We ran DFT (r2SCAN) on CoPd<sub>7</sub> in Fm-3m and found that its states at the Fermi level is 0.96 per eV per atom.